Calculated properties

[r2SCAN] Sr2Pd3Ga4Ge (space group P-4m2, no. 115): DOS(EF) = 0.48 per eV per atom